First-principles data

## monoclinic PdIr2Ge in P2_1/m
r2SCAN results
ρ: 15.99 g cm⁻³
E_compound − E_competing phases: 84 meV per atom
E_coh: 5.75 eV per atom
D(EF): 0.52 per eV per atom

## monoclinic Li2Zn6FeAlO14C2 in Pc
r2SCAN+U results
formation energy: -1.91 eV per atom